* a-Al2O3 with an OH site density of 7.2 sites/nm², full inhibitor layer of 1,3-dimethylimidazol-2-ylidene (bound by IMe → IMe*), 1.11 nm² surface unit cell, packing density 0.9 molecules/nm²: r2SCAN+rVV10 (remark: one more molecule would fit; one patch of a glass that a learned potential made; the slab has a lower form) mean surface-adsorbate C-Al bond length 2.08 angstrom, average Bader charge on each molecule's largest adsorbed fragment 0.04 e, shift in the slab cell's dipole moment on inhibitor coverage, relative to the uninhibited surface (positive end towards vacuum counted as positive) 0.84 e Å